Simulation summary

Crystal  Symmetry  Theory  Remark  Result  observed
wurtzite cuprous iodide  -  GGA-PBE  doubtful  mean electronic relative permittivity 6.185; long-wavelength refractive index (mean over directions) 2.487  CuI (F-43m): electronic permittivity = 5.5 (optical dielectric constant), refractive index = 2.346 (at 589 nm, 298 K)
CuGaAsCl  #24  r²SCAN  -  electron effective mass 0.12 m_e  -